First-principles data

Ir(CH2CHCH2)3* → Ir(CH2CHCH2)2(CH2CHCH)* + H* on Ir(111) by RPBE//rev-vdW-DF2 (remark: the reactant is unbound in this method, so this means little) → energy barrier for the surface reaction from the adsorbed initial state 0.74 eV
Ti(CH3CH(CH3)O)4* → Ti(CH3CH(CH3)O)3* + CH3CH(CH3)O* on Si-terminated C54-TiSi2(111) with 13.2 H nm⁻² preadsorbed, 1.82 nm² cell by optB88-vdW//rev-vdW-DF2 (remark: the same calculation in rev-vdW-DF2 missed its lab check on clean surfaces' barriers; the surface itself rearranges; the layer has a lower arrangement that the search missed; the saddle has no imaginary mode on a rigid slab; the search may have missed a lower arrangement of the layer; may include a further rebuilding of the surface) → energy barrier for the surface reaction from the adsorbed initial state 1.35 eV
the reaction AlH(CH3)2* → Al(CH3)2* + H* on Al-terminated RuAl(100) precovered with 1.9 PF3 per nm², 1.07 nm² cell by rev-vdW-DF2 (remark: this method missed its lab check on clean surfaces' barriers; it may split as it lands) → energy barrier for the surface reaction from the adsorbed initial state 0.91 eV
reaction Rh(EtCp)(chd)* → Rh(EtCp)* + chd* on Rh(111) precovered with 7.6 O per nm², 1.57 nm² cell, chd: 1,3-cyclohexadiene by rev-vdW-DF2 (remark: this method missed its lab check on clean surfaces' barriers; the layer rearranges into a lower form than its reference; includes a transfer of charge that depends on the cell, and is probably overstated; the layer has a lower arrangement that the search missed; counts from the reactant's rearranged layer; the top may be too high, as its layer is in a higher form than the reactant's; the search may have missed a lower arrangement of the layer; DFT didn't follow the whole path) → energy barrier for the surface reaction from the adsorbed initial state 0.89 eV
the reaction CH3CH* → CH3C* + H* on Al/Cu-terminated θ-CuAl2(101) by RPBE//rev-vdW-DF2 → energy barrier for the surface reaction from the adsorbed initial state 1.22 eV
elementary step CH3CH* → CH3* + CH* on HfN(100) with mixed Hf/N termination by r2SCAN+rVV10//rev-vdW-DF2 (remark: the same calculation in rev-vdW-DF2 missed its lab check) → energy barrier for the surface reaction from the adsorbed initial state 1.95 eV
HCHO* → CH2* + O* on Ru(0001) already carrying 11.8 × 10¹⁴ F adatoms/cm², 1.02 nm² cell by RPBE//rev-vdW-DF2 (remark: the barrier may be far too high, as the path may not begin at the reactant's lowest pose) → energy barrier for the surface reaction from the adsorbed initial state 2.54 eV, Ea,rev (from separately adsorbed products) 1.41 eV, Ea,app (from the gas-phase reactant) 2.11 eV, difference in gas-referenced transition-state energy between the covered and clean surfaces (covered − clean) 1.85 eV
surface reaction AlClI3* → AlClI2* + I* on aluminum-terminated D023-ZrAl3(110) by RPBE//rev-vdW-DF2 (remark: an earlier saddle may be higher) → energy barrier for the surface reaction from the adsorbed initial state 0.24 eV
the reaction SiH2I2* → SiHI2* + H* on Si-terminated Mo3Si(110) precovered with 3.0 CO per nm², 1.35 nm² cell by optB88-vdW//rev-vdW-DF2 (remark: the same calculation in rev-vdW-DF2 missed its lab check on clean surfaces' barriers; it may split as it lands) → energy barrier for the surface reaction from the adsorbed initial state 0.12 eV
adsorbed CH3CCH → adsorbed CH2CCH + adsorbed H on η2-CuAl(001) with Al/Cu termination, lattice axes labelled so that b < c < a by optB88-vdW//rev-vdW-DF2 (remark: the same calculation in rev-vdW-DF2 missed its lab check; the barrier may be too low, as DFT didn't follow the whole path) → energy barrier for the surface reaction from the adsorbed initial state 1.17 eV, Ea,app (from the gas-phase reactant) -0.89 eV
dissociation of CH3CH2CHC* into CH3CHCHC* and H* on Si-terminated hexagonal MoSi2(10-11) by rev-vdW-DF2 (remark: this method missed its lab check) → energy barrier for the surface reaction from the adsorbed initial state 1.28 eV
the reaction SiH3N(CH3)2* → N(CH3)2* + SiH3* on Si-terminated NiSi2(111) precovered with 8.7 Cl per nm², 1.15 nm² cell by rev-vdW-DF2 (remark: this method missed its lab check on clean surfaces' barriers; the surface itself rearranges) → energy barrier for the surface reaction from the adsorbed initial state 3.05 eV, Ea,app (from the gas-phase reactant) 2.66 eV
reaction Mo(PhEt)2* → Mo(PhEt)* + PhEt* on Mo(321) precovered with 7.8 H per nm², 1.67 nm² cell, PhEt: ethylbenzene by RPBE//rev-vdW-DF2 (remark: an adsorbate's ring lies on the surface, and has nearly left its metal; DFT didn't follow the whole path) → energy barrier for the surface reaction from the adsorbed initial state 0.41 eV
reaction SiH3N(C(CH3)(NCH3))(CH3)* ⟶ SiH2N(C(CH3)(NCH3))(CH3)* + H* on a NiSi(010) slab terminated by Ni and Si (cell axes ordered b < a < c) by rev-vdW-DF2 (remark: this method missed its lab check; it probably has a faster way to split) → energy barrier for the surface reaction from the adsorbed initial state 0.06 eV, Ea,app (from the gas-phase reactant) -2.05 eV
surface step Si3H8(ads) → SiH3SiH2(ads) + SiH3(ads) on Co/Si-terminated CoSi(100) with a preadsorbed CH2CHCH2 coverage of 3.4 nm⁻², 1.17 nm² cell by r2SCAN+rVV10//rev-vdW-DF2 (remark: the same calculation in rev-vdW-DF2 missed its lab check on clean surfaces' barriers; the layer rearranges into a higher form than its reference, and a lower one may exist; it may split as it lands; the barrier may be far too high, as the path may not begin at the reactant's lowest pose; a lower path, on which other bonds change too, may exist; the slab's lower magnetic state isn't used) → energy barrier for the surface reaction from the adsorbed initial state 2.51 eV
the reaction Hf(MeCp)* → Hf* + (MeCp)* on Si-terminated HfSi(210) (axes b < c < a) by RPBE//rev-vdW-DF2 (remark: a much lower path may exist) → energy barrier for the surface reaction from the adsorbed initial state 2.21 eV